| formula | symmetry | system | theory | magnetic moment per atom [μB per atom] |
|---|---|---|---|---|
| brucite-type H₂CoO₂ | - | - | HSE06 | 0.60 |
| MnI₃ | P6₃/mcm, hexagonal | ferromagnetic alignment | rev-vdW-DF2 | 1.00 |
| Ti4CrCN4 | I4mm | - | PBEsol | 0.24 |
| FeCo₃Si₂ | Cm, monoclinic | Cm atomic arrangement with 53% mixed pairs | PBEsol | 0.57 |